Simulation summary

When intermetallic CoAg2Al2 [I4mm] is calculated with r2SCAN, the electronic density of states near the Fermi level (within about 0.4 eV) is 0.376 states/eV per atom, the spin polarization around the Fermi energy is -21.50 % and the largest local spin magnetic moment μ_spin is 1.252 Bohr magnetons.